Compound  Case  Theory  Remark  Result
α-cristobalite SiO2(101) with 4.9 single silanols per nm²  O atom (in C8H13HfO; bonded to C and Hf; accepting an H bond from O) of the adsorbed product of the step O-H* + Hf(MeCp)2Me(OMe) → O-Hf(MeCp)Me(OMe)* + MeCpH, coverage 0.61 per nm²  r2SCAN ΔSCF on r2SCAN+rVV10 geometries  its lab check passed, but had no case like this; the product may have lower forms  core-level O 1s binding energy (from the vacuum level of the adsorbate-free surface, calibrated to one measured line) 537.22 eV; core-level O 1s binding-energy shift (relative to the substrate's own line) -0.75 eV; initial-state part of the O 1s shift (relative to the substrate's own line) -0.15 eV; final-state (screening) part of the O 1s shift (relative to the substrate's own line) -0.60 eV
hydroxylated m-HfO$_{2}$(-111) slab with 2.3 singly coordinated and 2.3 bridge-bonded OH groups per nm² of surface  surface O atom (bonded to Hf, and to Hf of the adsorbate; level with the adsorbate-free surface's top heavy atom) beside the adsorbed product of the step (O)2Hf(NEtMe)2* + H2O → (O)2Hf(NEtMe)(OH)* + HNEtMe (earlier: Hf(NEtMe)4 binds at O-H and loses NEtMe as HNEtMe, then the grafted group loses NEtMe as HNEtMe to another O-H), surface coverage 0.76 nm⁻²  PBEsol ΔSCF on r2SCAN+rVV10 geometries  its lab check passed, but had no case like this; the product may have lower forms  core-level O 1s binding energy (from the vacuum level of the adsorbate-free surface, calibrated to one measured line) 534.76 eV; core-level O 1s binding-energy shift (relative to the substrate's own line) -0.59 eV
clean α-Al$_{2}$O$_{3}$(0001)  surface O atom (bonded to 3 Al, and to W of the adsorbate; 0.1 Å above the adsorbate-free surface's top heavy atom) beside intact adsorbed W(NtBu)2(NMe2)2, surface coverage 0.73 nm⁻²  HSE06 ΔSCF on r2SCAN+rVV10 geometries  its lab check passed, but had no case like this  core-level O 1s binding energy (from the vacuum level of the adsorbate-free surface, calibrated to one measured line) 535.60 eV; core-level O 1s binding-energy shift (relative to the substrate's own line) 0.36 eV